Simulation summary

crystal  symmetry  theory  remark  ω_max(Γ) [cm-1]
AgAuPt₂  P2/m  DFT (PBEsol)  without LO-TO splitting  204
La₄Li₂Pd₃Pt₃  I4/mmm  DFT (PBEsol)  without LO-TO splitting  382